Computed values

- amorphous 2:1:2 indium-gallium-zinc oxide, O atom (bonded to 2 In and 2 Ga; 3.93 Å from the defect) at interstitial H (charge -1; as a hydroxyl; nearest metals Zn at 2.4 Å, Zn at 2.5 Å, In at 2.7 Å, In at 2.9 Å and In at 3.0 Å): LAK on r²SCAN geometries (remark: such values missed their lab check; a learned potential made the glass; it may ionize in a larger cell; metals trap two of the electrons, and in HSE06 such forms are almost never as stable as charge +1; includes a lasting rearrangement of the glass) ¹⁷O quadrupole coupling constant (C_Q) -3.45 MHz
- amorphous In-Ga oxide (In:Ga = 2:1), O atom (bonded to 2 In and 1 Ga; 2.82 Å from the defect) at an O vacancy holding one H (charge +1; as H on metal; the missing O was bonded to 2 In and 1 Ga; nearest metals Ga at 1.9 Å, In at 2.1 Å, In at 2.4 Å, Ga at 3.0 Å and In at 3.1 Å): HSE06 on r²SCAN geometries (remark: such values missed their lab check; a learned potential made the glass) ¹⁷O quadrupole coupling constant (C_Q) 6.03 MHz
- amorphous Ga-Zn oxide (Ga:Zn = 1:2), O atom (bonded to 2 Ga and 2 Zn; 2.84 Å from the defect) at an O vacancy holding two H (charge 0; as two H on metals; the missing O was bonded to 2 Ga and 1 Zn; nearest metals Zn at 1.7 Å, Ga at 2.3 Å, Ga at 2.3 Å, Zn at 3.4 Å and Ga at 3.4 Å): HSE06 on r²SCAN geometries (remark: such values missed their lab check; a learned potential made the glass) ¹⁷O quadrupole coupling constant (C_Q) 2.50 MHz
- amorphous 1:1:4 indium-gallium-zinc oxide, O atom (bonded to 1 Ga and 2 Zn; 3.63 Å from the defect) at an O vacancy holding one H (charge -1; as H on metal; the missing O was bonded to 1 Ga and 2 Zn; nearest metals Zn at 1.4 Å, Ga at 1.8 Å, Zn at 2.0 Å, Zn at 3.4 Å and In at 3.6 Å): HSE06 on r²SCAN geometries (remark: such values missed their lab check; a learned potential made the glass; it may ionize in a larger cell; metals trap two of the electrons, and in HSE06 such forms are almost never as stable as charge +1) ¹⁷O quadrupole coupling constant (C_Q) 4.23 MHz
- amorphous In-Zn oxide (In:Zn = 2:1), O atom (bonded to 3 In; 3.04 Å from the defect) at an O vacancy holding one H (charge -1; as H on metal; the missing O was bonded to 3 In and 1 Zn; nearest metals In at 1.8 Å, In at 2.3 Å, Zn at 2.7 Å, In at 3.7 Å and In at 3.8 Å): DFT-r2SCAN (remark: such values missed their lab check; a learned potential made the glass; it may ionize in a larger cell; metals trap two of the electrons, and in HSE06 such forms are almost never as stable as charge +1) ¹⁷O quadrupole coupling constant (C_Q) 4.38 MHz, η (EFG) 0.47
- a-InGaO (In:Ga = 1:5), O atom (bonded to 1 In and 2 Ga at 1.82 to 2.14 Å) (the lower in coupling of 2 such), quenched sample no. 4, free of defects: HSE06 on r²SCAN geometries (remark: such values missed their lab check; a learned potential made the glass) ¹⁷O quadrupole coupling constant (C_Q) 4.67 MHz
- a-InZnO (In:Zn = 5:1), O atom (bonded to 4 In and 1 Zn at 2.11 to 2.47 Å), quenched sample no. 3, free of defects: HSE06 on r²SCAN geometries (remark: such values missed their lab check; a learned potential made the glass) ¹⁷O quadrupole coupling constant (C_Q) -2.75 MHz
- a-GaZnO (Ga:Zn = 2:1), O atom (bonded to 2 Ga and 1 Zn; 3.89 Å from the defect) at an O vacancy with one H 3.6 Å away (charge -1; as H on metal; the missing O was bonded to 2 Ga and 1 Zn; the metals nearest to the vacant site are Ga at 1.5 Å, Ga at 1.6 Å, Zn at 2.1 Å, Ga at 3.2 Å and Ga at 3.2 Å): HSE06 on r²SCAN geometries (remark: such values missed their lab check; a learned potential made the glass; metals trap two of the electrons; includes a lasting rearrangement of the glass) ¹⁷O quadrupole coupling constant (C_Q) 6.29 MHz
- a-GaZnO (Ga:Zn = 5:1), O atom (bonded to 3 Ga at 1.86 to 1.98 Å), quenched sample no. 4, free of defects: HSE06 on r²SCAN geometries (remark: such values missed their lab check; a learned potential made the glass) ¹⁷O quadrupole coupling constant (C_Q) 6.28 MHz
- amorphous In-Ga-Zn oxide (In:Ga:Zn = 1:2:1), O atom (bonded to 3 Ga at 1.83 to 1.99 Å), defect-free, quenched sample 6: DFT-r2SCAN (remark: such values missed their lab check; a learned potential made the glass) ¹⁷O quadrupole coupling constant (C_Q) 5.73 MHz, η (EFG) 0.31
- amorphous 3:2:1 indium-gallium-zinc oxide, O atom (bonded to 2 In and 1 Ga; 2.65 Å from the defect) at an O vacancy (charge +2; the missing O was bonded to 1 In, 2 Ga and 1 Zn; nearest metals In at 2.3 Å, Zn at 2.4 Å, Ga at 2.6 Å, Ga at 2.7 Å and Ga at 3.1 Å): LAK on r²SCAN geometries (remark: such values missed their lab check; a learned potential made the glass) ¹⁷O quadrupole coupling constant (C_Q) 4.80 MHz
- amorphous In-Ga oxide (In:Ga = 1:2), O atom (bonded to 2 In and 2 Ga; 3.32 Å from the defect) at interstitial H (charge -1; as a hydroxyl; nearest metals Ga at 2.5 Å, Ga at 2.6 Å, In at 2.9 Å, In at 3.1 Å and Ga at 3.3 Å): DFT-r2SCAN (remark: such values missed their lab check; a learned potential made the glass; it may ionize in a larger cell; metals trap two of the electrons, and in HSE06 such forms are almost never as stable as charge +1) ¹⁷O quadrupole coupling constant (C_Q) -2.22 MHz, η (EFG) 0.17
- amorphous In-Ga-Zn oxide (In:Ga:Zn = 3:1:1), O atom (bonded to 3 In; 3.25 Å from the defect) at an O vacancy (charge 0; the missing O was bonded to 3 In and 1 Zn; nearest metals In at 1.8 Å, In at 2.1 Å, Zn at 2.4 Å, In at 2.4 Å and Ga at 2.9 Å): DFT-r2SCAN (remark: such values missed their lab check; a learned potential made the glass) ¹⁷O quadrupole coupling constant (C_Q) 3.82 MHz, η (EFG) 0.67
- amorphous In-Ga-Zn oxide (In:Ga:Zn = 2:1:3), O atom (bonded to 1 In and 3 Zn; to 1 In and 2 Zn without the defect; 2.76 Å from the defect) at an O vacancy holding one H (charge +1; as H on metal; the missing O was bonded to 1 In, 1 Ga and 2 Zn; nearest metals Zn at 1.8 Å, Zn at 1.9 Å, In at 2.2 Å, Ga at 2.3 Å and Zn at 3.4 Å): DFT-r2SCAN (remark: such values missed their lab check; a learned potential made the glass) ¹⁷O quadrupole coupling constant (C_Q) 3.91 MHz, η (EFG) 0.09
- a-InZnO (In:Zn = 1:2), O atom (bonded to 2 In and 1 Zn; 3.92 Å from the defect) at an O vacancy holding two H (charge +2; as one H on metal and a hydroxyl; the missing O was bonded to 1 In and 3 Zn; nearest metals Zn at 1.7 Å, In at 1.9 Å, Zn at 2.2 Å, Zn at 2.7 Å and In at 3.3 Å): HSE06 on r²SCAN geometries (remark: such values missed their lab check; a learned potential made the glass) ¹⁷O quadrupole coupling constant (C_Q) 4.55 MHz
- amorphous 2:3:1 indium-gallium-zinc oxide, O atom (bonded to 3 In and 1 Zn; 3.81 Å from the defect) at an O vacancy holding one H (charge +1; as H on metal; the missing O was bonded to 3 In and 1 Ga; nearest metals In at 2.3 Å, In at 2.4 Å, Ga at 2.4 Å, In at 2.5 Å and Ga at 2.8 Å): LAK on r²SCAN geometries (remark: such values missed their lab check; a learned potential made the glass) ¹⁷O quadrupole coupling constant (C_Q) 2.33 MHz
- amorphous In-Ga-Zn oxide (In:Ga:Zn = 1:4:1), O atom (bonded to 2 Ga and 1 Zn at 1.83 to 1.99 Å) (the higher in coupling of 2 such), defect-free, quenched sample 7: DFT-r2SCAN (remark: such values missed their lab check; a learned potential made the glass) ¹⁷O quadrupole coupling constant (C_Q) 6.29 MHz, η (EFG) 0.60
- amorphous In-Zn oxide (In:Zn = 1:1), O atom (bonded to 3 In and 2 Zn; 3.30 Å from the defect) at an O vacancy holding two H (charge +2; as one H on metal and a hydroxyl; the missing O was bonded to 3 In; nearest metals In at 1.9 Å, In at 2.3 Å, In at 2.7 Å, Zn at 3.3 Å and Zn at 3.4 Å): LAK on r²SCAN geometries (remark: such values missed their lab check; a learned potential made the glass; includes a lasting rearrangement of the glass; the sign means little, as η is near 1) ¹⁷O quadrupole coupling constant (C_Q) -0.75 MHz
- InGaZnO4 (amorphous, quench rate = 3 K/ps), O atom (bonded to 2 In and 1 Zn; 3.79 Å from the defect) at an O vacancy with one H 3.4 Å away (charge -1; as H on metal; the missing O was bonded to 2 Ga and 2 Zn; the metals nearest to the vacant site are Zn at 1.3 Å, Zn at 1.6 Å, Ga at 2.3 Å, In at 2.8 Å and Ga at 3.2 Å): LAK on r²SCAN geometries (remark: such values missed their lab check; a learned potential made the glass; it may ionize in a larger cell; metals trap two of the electrons, and in HSE06 such forms are almost never as stable as charge +1) ¹⁷O quadrupole coupling constant (C_Q) 4.30 MHz
- non-crystalline In2O3, O atom (bonded to 3 In; 3.32 Å from the defect) at interstitial H (charge -1; as H on metal; nearest metals In at 1.7 Å, In at 2.2 Å, In at 2.6 Å, In at 2.8 Å and In at 2.9 Å): HSE06 on r²SCAN geometries (remark: such values missed their lab check; a learned potential made the glass; usually not the lowest form at this charge) ¹⁷O quadrupole coupling constant (C_Q) 4.53 MHz
- amorphous 10:1:1 indium-gallium-zinc oxide, O atom (bonded to 3 In and 1 Zn at 2.00 to 2.21 Å), quenched sample no. 5, free of defects: HSE06 on r²SCAN geometries (remark: such values missed their lab check; a learned potential made the glass) ¹⁷O quadrupole coupling constant (C_Q) -1.94 MHz
- amorphous In-Ga oxide (In:Ga = 3:1), O atom (bonded to 4 In; 3.56 Å from the defect) (the lower in coupling of 2 such) at an O vacancy (charge 0; the missing O was bonded to 2 In and 1 Ga; nearest metals In at 1.9 Å, In at 2.1 Å, Ga at 2.1 Å, In at 3.4 Å and In at 3.5 Å): HSE06 on r²SCAN geometries (remark: such values missed their lab check; a learned potential made the glass; it may ionize in a larger cell) ¹⁷O quadrupole coupling constant (C_Q) -2.53 MHz
- amorphous 1:3:2 indium-gallium-zinc oxide, O atom (neighbours Zn at 1.90 Å (which has 4 O), Ga at 1.91 Å (5 O), In at 2.16 Å (5 O); 2.44 Å from the defect) at interstitial H (charge -1; as H on metal; nearest metals In at 1.9 Å, Ga at 1.9 Å, Zn at 2.0 Å, Ga at 3.1 Å and Ga at 3.3 Å): HSE06 on r²SCAN geometries (remark: such values missed their lab check; a learned potential made the glass; usually not the lowest form at this charge) ¹⁷O quadrupole coupling constant (C_Q) 4.21 MHz, η (EFG) 0.34
- a-InZnO (In:Zn = 1:5), O atom (bonded to 2 In and 2 Zn; 3.54 Å from the defect) at interstitial H (charge -1; as H on metal; nearest metals Zn at 1.6 Å, Zn at 1.8 Å, Zn at 2.2 Å, Zn at 3.3 Å and Zn at 3.3 Å): HSE06 on r²SCAN geometries (remark: such values missed their lab check; a learned potential made the glass; usually not the lowest form at this charge; includes a lasting rearrangement of the glass) ¹⁷O quadrupole coupling constant (C_Q) -2.62 MHz
- amorphous 4:1:1 indium-gallium-zinc oxide, O atom (bonded to 2 In and 1 Ga; 3.78 Å from the defect) at interstitial H (charge +1; as a hydroxyl; nearest metals In at 2.5 Å, In at 2.5 Å, In at 2.8 Å, In at 3.0 Å and In at 3.3 Å): LAK on r²SCAN geometries (remark: such values missed their lab check; a learned potential made the glass) ¹⁷O quadrupole coupling constant (C_Q) 4.45 MHz